Calculated properties

Formula	Case	Theory	Result
reaction intermediate for cleavage of the In–N bond in InF$_2$(H$_2$O)-NHIn(OH)$_2$(H$_2$O) (InN cluster model) by H$_3$PO$_4$ in aqueous solution	3 further explicit waters, etchant at 1 mol/L, a path on which the metal first binds the new group; at this point: with the bond whole and a new group other than water on the metal	B3LYP-D4/C-PCM	In–N_LG distance (LG: leaving group) 2.192 Å
TS of In–N bond cleavage by OH⁻ in water, for the In(NH$_2$)$_2$(NH$_3$)–NHIn(NH$_2$)$_2$(NH$_3$) cluster model of InN	3 further explicit waters, etchant at 1 mol/L, hydrolysis; at this point: In-N breaks	B3LYP-D4/C-PCM	In–N_LG distance (LG: leaving group) 3.014 Å; magnitude of the imaginary frequency ν‡ 122 1/cm